Within GFN1-xTB (tight binding), rhombohedral TiSi3C4 (R3m) (remark: without LO-TO splitting) is found to have a highest Γ-point phonon frequency of 791 cm^-1.
BaIrZn3 (I4mm) was studied in PBEsol, where its lowest zone-center optical phonon frequency (negative if imaginary) equals 35.61 cm^-1.
trigonal Hf2SSe2Te (P3m1) was studied in rVV10, where its C33 equals 41.25 GPa, its C44 equals 7.50 GPa and its Hill-averaged Poisson ratio equals 0.266.
Within BEEF-vdW, tetragonal Pb2SnSiAs4 (I-4) (remark: doubtful: the gap is so narrow that the bands may be inverted) is found to have an effective mass of electrons of 0.51 m0.
orthorhombic CsK3Cl4 (Cmmm) (biaxial ε_∥ = +1.5%, (010) plane) was studied in r2SCAN, where its energy difference ΔE with respect to the unstrained lattice equals 2.047 meV/atom and its mean in-plane stress σ_∥ (positive = tensile) equals 0.608 GPa.
Within SCAN+rVV10, NbMo3Se7Te (P3m1) (at 4.5 GPa) is found to have a V/N of 20 Å³ per atom.
Within HSEsol, tetragonal AgAuSn2 (P4/mmm) is found to have a theoretical band gap of 0.0 eV.
tetragonal CoRhSi4 (P4/mmm) was studied in HSE06 (remark: doubtful: it includes the strain energy of another functional's geometry), where its enthalpy of mixing ΔH_mix from the Fm-3m end members CoSi2 and RhSi2 equals -15.88 meV/atom.